First-principles data

With r2SCAN+rVV10, we obtain for AmCsTe2 (space group #166) a colour CIELAB (L*) of 51, a colour CIELAB (a*) of 7, a colour CIELAB (b*) of 1 and a colour CIELAB (C*) of 7.